Simulation summary

Formula & System & Method & Remark & Result \\
\hline
heavily Se-doped AlN (P6₃mc) at a doping level of 6.7×10²⁰ cm⁻³ (1.39% of N replaced) & neutral dopant array, unrelaxed cell (undoped r2SCAN lattice), site symmetry m, SOC off & LAK on r2SCAN geometries & not checked against measurements; other states lie between the host-like edges & calculated doping-induced band gap change between the host-like band edges -0.011 eV \\
H$_2$O* ⟶ OH* + H* on a 15.3 nm⁻² Si-precovered, Si-terminated IrSi(011) surface (b < a < c) & slab cell with a surface area of 1.57 nm² & RPBE//rev-vdW-DF2 & the surface itself rearranges; the layer is metastable & E$_a$ from the adsorbed reactant 0.21 eV; reverse reaction barrier with respect to separately adsorbed products 1.94 eV \\
F_O in amorphous In-Zn oxide (In:Zn = 1:1) & original local environment of the O site: 2 Zn at 1.96 and 2.22 Å, 2 In at 2.09 and 2.14 Å & DD-PBE0 & a learned potential made the glass; not checked against measurements; one site in one model & Fermi level, counted upwards from the conduction band minimum, at which the ion takes two electrons and parts into a neutral O vacancy and a distant ion (charge +1) 0.44 eV \\
alpha-Al$_2$O$_3$ & Na$_{Al}$ center, charge -1, spin 1/2, about C1 symmetry, nucleus: Al with 6 O at 1.81 to 2.04 Å, 1.88 Å from the atom with the most spin & DD-PBE0 on HSE06 geometries & the isotropic part lacks core polarization & ²⁷Al isotropic hyperfine coupling constant -27.8 MHz; ²⁷Al dipolar hyperfine coupling b (A$_∥$ = a$_{iso}$ + 2b) 1.00 MHz \\